Computed values

amorphous In-Ga-Zn oxide (In:Ga:Zn = 1:1:2), O atom (of a hydroxyl; neighbours Zn at 2.03 Å (which has 4 O), Zn at 2.07 Å (4 O), In at 2.27 Å (6 O); H at 0.988 Å; 0.99 Å from the defect) at interstitial H (charge +1; as a hydroxyl; nearest metals Zn at 2.2 Å, Zn at 2.5 Å, Zn at 2.5 Å, In at 2.7 Å and Zn at 3.1 Å), 1 eV broadening, energy scale calibrated to ZnO's measured peak; r²SCAN with a full core hole (remark: not checked against measurements; a learned potential made the glass); peak cross-section of the O K-edge absorption (the only peak) 1.33 Mb
amorphous In2O3, O atom (neighbours In at 2.06 Å (which has 4 O), In at 2.21 Å (4 O), In at 2.24 Å (5 O); 2.84 Å from the defect) at an O vacancy (charge 0; the missing O was bonded to 3 In; nearest metals In at 1.7 Å, In at 2.0 Å, In at 2.6 Å, In at 3.8 Å and In at 3.8 Å), 1 eV broadening, energy scale calibrated to ZnO's measured peak; LAK with a full core hole on r²SCAN geometries (remark: not checked against measurements; a learned potential made the glass; it may ionize in a larger cell); peak cross-section of the O K-edge absorption (1st of 6 peaks) 0.62 Mb; peak cross-section of the O K-edge absorption (2nd of 6 peaks) 0.78 Mb; peak cross-section of the O K-edge absorption (3rd of 6 peaks) 0.69 Mb; peak cross-section of the O K-edge absorption (4th of 6 peaks) 0.48 Mb; peak cross-section of the O K-edge absorption (5th of 6 peaks) 0.43 Mb; peak cross-section of the O K-edge absorption (6th of 6 peaks) 0.37 Mb
amorphous InGaZnO4, O atom (neighbours Ga at 2.05 Å (which has 6 O), Zn at 2.05 Å (5 O), Ga at 2.09 Å (4 O), In at 2.15 Å (5 O); 2.85 Å from the defect) at an O vacancy (charge 0; the missing O was bonded to 2 Ga and 1 Zn; nearest metals Ga at 1.6 Å, Zn at 1.6 Å, Ga at 1.7 Å, Zn at 3.1 Å and In at 3.3 Å), 1 eV broadening, energy scale calibrated to ZnO's measured peak; r²SCAN with half a core hole (remark: not checked against measurements; a learned potential made the glass); peak cross-section of the O K-edge absorption (1st of 4 peaks) 1.11 Mb; peak cross-section of the O K-edge absorption (2nd of 4 peaks) 0.96 Mb; peak cross-section of the O K-edge absorption (3rd of 4 peaks) 0.81 Mb; peak cross-section of the O K-edge absorption (4th of 4 peaks) 0.48 Mb
amorphous oxide of In and Ga in the atomic ratio 1:1, O atom (of a hydroxyl; neighbours Ga at 1.90 Å (which has 4 O), In at 2.28 Å (6 O), In at 2.56 Å (7 O); H at 0.979 Å; 0.98 Å from the defect) at interstitial H (charge +1; as a hydroxyl; nearest metals Ga at 2.4 Å, In at 2.7 Å, Ga at 3.0 Å, Ga at 3.0 Å and In at 3.1 Å), 1 eV broadening applied, energy calibrant: measured ZnO peak; r²SCAN with a full core hole (remark: not checked against measurements; a learned potential made the glass); peak cross-section of the O K-edge absorption (1st of 3 peaks) 1.28 Mb; peak cross-section of the O K-edge absorption (2nd of 3 peaks) 1.11 Mb; peak cross-section of the O K-edge absorption (3rd of 3 peaks) 0.68 Mb